Computed values

1. RbCaSbBr6 in P-31m, no. 162: AM05 energy relative to the P312 order 57.88 meV/atom